Task: estimate the PET-MAD-S 1.6 (machine-learned potential) result for TlInS (space group Cmcm).
Answer: formation energy -0.45 eV/atom

Q: What does r2SCAN+rVV10 give for CaGaAlS4 (space group Cmcm, #63)?
A: The formation energy is -1.49 eV/atom.

Task: estimate the PET-OMat-S (machine-learned potential) result for Ba4AsI5 (space group C2/m, #12).
Answer: formation energy -1.76 eV/atom

Q: What does DFT (LDA) give for ordered InSb0.75As0.25 (space group P3m1, #156)?
A: The formation energy is -0.09 eV/atom.

Q: What does DFT (PBEsol) give for V2GeO (space group R3m, #160)?
A: The formation energy is -0.99 eV/atom.

Q: What does RPA@r2SCAN give for NbPdGa (space group P-6m2)?
A: The formation energy is -0.48 eV/atom.

Q: What does DFT (PBEsol) give for La6TeS12 (space group R-3)?
A: The formation energy is -1.70 eV/atom.

Q: What does DFT (PBEsol) give for Zr4PtCu (space group I422)?
A: The formation energy is -0.47 eV/atom.